Simulation summary

Formula  Symmetry  Method  Remark  Result
RhMg11Sr  C2/m  r2SCAN meta-GGA  metallic, and in good metals electrons carry most of the heat  Pugh ratio (K/G) 2.10; speed of sound (longitudinal) 5.18 km s⁻¹; transverse sound velocity 2.80 km s⁻¹; average speed of sound 3.12 km s⁻¹; Debye temperature θD 326 K; minimum phonon thermal conductivity 0.74 W m-1 K-1
RuYLa2  Pnma  r2SCAN meta-GGA  -  bare Drude plasma energy 1.91 eV; minimum Drude plasma frequency over polarization directions 1.75 eV; lowest plasmon energy ħω_pl 11.20 eV; negative of the ratio of the real to the imaginary part of the permittivity at 633 nm 0.05; solar absorptance at zero transmittance 38 %; visible transmittance T_vis at a film thickness of 10 nm 20 %
TiPd12Au3  P4/mmm  r2SCAN meta-GGA  -  net spin magnetisation including spin-orbit coupling 0.80 μB per formula unit
Ru5AlSi4  P4/mmm  r2SCAN meta-GGA  -  CIE 1976 lightness 67; CIE 1976 a* coordinate -1; b* value -4; C* 4
OsP3O9  P-1  r2SCAN meta-GGA  -  total magnetic moment per atom 0.0 μB per atom
ScTaRuIr  F-43m  r2SCAN meta-GGA  -  Fermi-level DOS projected onto Sc 3d orbitals (per eV per Sc atom) 0.36; Fermi-level DOS projected onto Ta 5d orbitals (per eV per Ta atom) 0.75; Fermi-level DOS projected onto Ru 4d orbitals (per eV per Ru atom) 0.61; Fermi-level DOS projected onto Ir 5d orbitals (per eV per Ir atom) 0.53
Ga2Pd8Mn  C2/m  r2SCAN meta-GGA  -  average QTAIM charge of Mn 0.96 e; average QTAIM charge of Pd -0.30 e; average QTAIM charge of Ga 0.71 e
V2MgCu2O8  P2_1/c  r2SCAN meta-GGA  -  Pugh ratio (K/G) 2.21; speed of sound (longitudinal) 6.28 km s⁻¹; transverse sound velocity 3.34 km s⁻¹; average speed of sound 3.73 km s⁻¹; Debye temperature θD 487 K; minimum phonon thermal conductivity 1.4 W m-1 K-1
Sn3Ru2NiSc3  P-62m  r2SCAN meta-GGA  metallic, and in good metals electrons carry most of the heat  Pugh ratio (K/G) 2.50; speed of sound (longitudinal) 5.07 km s⁻¹; transverse sound velocity 2.59 km s⁻¹; average speed of sound 2.90 km s⁻¹; Debye temperature θD 329 K; minimum phonon thermal conductivity 0.83 W m-1 K-1
BaYAgO3  P21/m  r2SCAN meta-GGA  -  minimum Ag–O interatomic distance 2.05 Å; minimum Y–O interatomic distance 2.19 Å; minimum Ba–O interatomic distance 2.51 Å
Cu2EuSiS4  I-42m  r2SCAN meta-GGA  -  mean Bader atomic volume of europium 20.0 Å3; mean Bader atomic volume of copper 14.6 Å3; mean Bader atomic volume of silicon 5.5 Å3; mean Bader atomic volume of sulfur 25.0 Å3
PtTi6Te2  P-62m  r2SCAN meta-GGA  -  reflection dip wavelength λ_dip 490 nm; reflectivity at the dip wavelength 49 %
Zr2Fe5AlB2  Pbam  r2SCAN meta-GGA  -  largest sphere-integrated spin magnetic moment 1.97 μ_B; mean spin splitting ⟨ΔEs⟩ of the filled bands (topmost 1 eV) 0.026 eV; mean spin-splitting energy over the first 1 eV of the unoccupied bands 0.028 eV; maximum current spin polarization 41 %
HfSc3As4  Cmmm  r2SCAN meta-GGA  -  ε2^inter(0.5 eV) 5.0; ε2^inter(0.75 eV) 5.3; ε2^inter(1 eV) 7.7; ε2^inter(1.25 eV) 8.5; ε2^inter(1.5 eV) 8.7; ε2^inter(2 eV) 10
Y3TlRb4O8  R-3m  r2SCAN meta-GGA  -  valence-band hole effective mass within the ab plane 1.5 mₑ; effective hole mass along the crystallographic c axis 2.5 mₑ
Tc2HgO8  P-3m1  r2SCAN+rVV10  -  cell volume per atom 15 Å^3/atom